{"formula": "W4Ni3", "sg": "P6/mmm", "xc": "GGA-PBEsol", "stiffness matrix element C33 [GPa]": 602.8, "stiffness matrix element C44 [GPa]": 100.9, "Poisson's ratio from the Hill-averaged bulk and shear moduli": 0.373, "polycrystalline longitudinal sound velocity [km/s]": 5.015, "polycrystalline transverse sound velocity [km/s]": 2.256, "θ_D from the mean sound velocity [K]": 319.8}
{"formula": "Mg₂BiAsO₆", "sg": "Cmcm", "xc": "MACE-MPA-0 (machine-learned potential)", "atomic volume [Å³ per atom]": 13.7}
{"formula": "Mn₂RuC₆P₆", "sg": "P3̄1m", "xc": "r²SCAN", "remark": "not the ground state", "magnetization M [μB per atom]": 0.67}
{"formula": "K2CdCl2Br2", "sg": "I4/mmm", "xc": "HSE", "theoretical E_g [eV]": 4.06}
{"formula": "CaBi₂ZrO₆", "sg": "R3̄", "xc": "optB88-vdW", "conduction-band effective mass [m_0]": 0.59}
{"formula": "zirconium disulfide", "sg": "R3̄m", "case": "+1% biaxial strain in the (0001) plane, other dimensions held", "xc": "HSE06+D3(BJ)", "theoretical E_g [eV]": 1.52, "observed": "unstrained ZrS2 (1T, P-3m1): band gap = 1.68 eV"}
{"formula": "GeSi₂", "sg": "I4₁/amd", "case": "+0.8% biaxial strain in the (001) plane", "xc": "DFT-LDA", "strain energy per atom [meV per atom]": 1.280, "mean in-plane stress σ_∥ (positive = tensile) [GPa]": 1.264}
{"formula": "A15 V₃Sn", "sg": "Pm3̄n", "case": "-1.5% uniaxial strain along [110]", "xc": "PBEsol+DMFT", "largest local d moment surviving at long times in the paramagnet [μB]": 0.401, "largest equal-time local magnetic moment of any d shell [μB]": 1.962, "quasiparticle mass enhancement factor m*/m_b": 1.422}
{"formula": "Sc2ZnO4", "sg": "R3m", "case": "at 4 GPa", "xc": "r²SCAN", "theoretical E_g [eV]": 3.21}
{"formula": "LaBiScAlO6", "sg": "R3", "xc": "r²SCAN", "atomic volume [Å³ per atom]": 12.1}
{"formula": "Y₂AgAuTe", "sg": "Amm2", "xc": "MACE-MPA-0 (machine-learned potential)", "atomic volume [Å³ per atom]": 27.0}
{"formula": "ScAlWO₆", "sg": "P3̄1c", "xc": "GGA-PBEsol", "θ_D from the mean sound velocity [K]": 586.9}
{"formula": "MgNi₂Ga", "sg": "P6₃/mmc", "xc": "r²SCAN", "bulk resistivity at room temperature [μΩ cm]": 10.9}
{"formula": "arsenic trioxide", "sg": "P31c", "xc": "GGA-PBEsol", "lowest optical-branch frequency at the BZ center (negative for an imaginary mode) [cm^-1]": 53.87}
{"formula": "LuInNb₂O₈", "sg": "Cm", "xc": "r²SCAN", "density [g/cc]": 5.745, "nearest-neighbor distance averaged over all atoms [angstrom]": 1.951, "lattice constant a [angstrom]": 13.24, "b [angstrom]": 3.925, "c-axis lattice parameter [angstrom]": 7.019, "lattice parameter β (conventional cell) [degrees]": 106.9}
{"formula": "CaRuPdIn", "sg": "F4̄3m", "xc": "HISS+SOC", "theoretical E_g [eV]": 0.00}